Calculated properties

formula, space group, case, experiment, functional, remark, result
NiAs-type CuSn, -, +1.2% biaxial strain in the (10-10) plane, -, r²SCAN, without LO-TO splitting, top zone-centre optical mode 215 1/cm
Sc2Ti3N4, P-3m1, -, -, PET-OMAD-S (machine-learned potential), doubtful: the cell is unstable against strain in DFT, elastic tensor component C44 95.61 GPa; Poisson's ratio (Hill) 0.249; polycrystalline longitudinal sound velocity 8.523 km s⁻¹; polycrystalline shear wave velocity 4.924 km s⁻¹; Debye temperature (elastic) 732.2 K
Mg2ScSn, P4/mmm, -, -, GGA-PBEsol, -, average volume per atom 21 Å³/atom
In3GaAlAs5, R3m, -, -, PET-MAD-S 1.6 (machine-learned potential), -, bulk modulus 60 GPa
Ca2Y2AgAuSe2Te4, Amm2, -, -, GGA-PBEsol, doubtful, total (electronic + ionic) dielectric constant 22
TaNiP, P63/mmc, -, -, PET-OMat-S (machine-learned potential), -, bulk modulus 232 GPa
Al5P3As2, C2, on the lattice of Ga5P3As2, -, r²SCAN, -, calculated band-gap energy 1.8 eV
SiCO4, P1, -, -, GGA-PBEsol, -, total (electronic + ionic) dielectric constant 5
Ga₂In₅Sb₃As₄, "R3m, rhombohedral", -, -, r²SCAN, -, lattice parameter along the a axis 4.371 angstrom; lattice parameter c 75.20 angstrom; density ρ 5.520 g/cc; ⟨d_NN⟩ 2.634 angstrom
boron arsenide, "R-3m, rhombohedral", -, "BAs (F-43m): smallest direct gap 4.12 eV (298 K, ellipsometry)", QSGW, -, calculated min. direct gap 3.003 eV
HgBeS₂, "I-42d, tetragonal", -, -, GGA-PBEsol, without LO-TO splitting, top zone-centre optical mode 538 1/cm
Ga₃CuAs₂Te₂, "P-4m2, tetragonal", -0.5% biaxial strain in the (110) plane, -, DFT-LDA, -, energy relative to the unstrained structure 0.366 meV/atom; average in-plane stress (σ_xx + σ_yy)/2 (tensile > 0) -0.484 GPa
CuInAl3GaO8, R3m, -0.5% biaxial strain in the (0001) plane, -, r²SCAN, -, min. optical phonon freq. at Γ (imag. as negative) 87.97 1/cm
ordered Si₀.₅Sn₀.₅, "P6₃mc, hexagonal", -1% biaxial strain in the (0001) plane, -, PET-OMAD-S (machine-learned potential), without LO-TO splitting, top zone-centre optical mode 346 1/cm
1T-manganese diselenide, -, "+2.25% biaxial strain in the (0001) plane, other dimensions held", "MnSe2 (P-3m1): saturation moment per atom 1.3 μB (monolayer, film, approximate, MBE-grown on GaSe-seeded GaAs)", optB86b-vdW, -, net magnetic moment μ 1.0 μB/atom
InScK₂O₄, "P2/m, monoclinic", -, -, SevenNet-0 (machine-learned potential), -, G_H 46.93 GPa; VRH-averaged elastic modulus E 119.8 GPa; Poisson's ratio (Hill) 0.276; polycrystalline longitudinal sound velocity 5.937 km s⁻¹; polycrystalline shear wave velocity 3.301 km s⁻¹; Debye temperature (elastic) 448.3 K